{"compound": "Zn(C₂H₅)₂* dissociation into Zn(C₂H₅)* and C₂H₅* on F-precovered Mo(110) (10.7 F/nm²)", "system": "lateral cell area: 1.12 nm²", "method": "optB88-vdW//rev-vdW-DF2", "remark": "the same calculation in rev-vdW-DF2 missed its lab check on clean surfaces' barriers; the layer rearranges into a higher form than its reference, and a lower one may exist; an adsorbed state may be short-lived; the layer has a lower arrangement that the search missed; no saddle, as the path falls straight to the products", "energy of the proposed path's top above the adsorbed reactant [eV]": 0.11}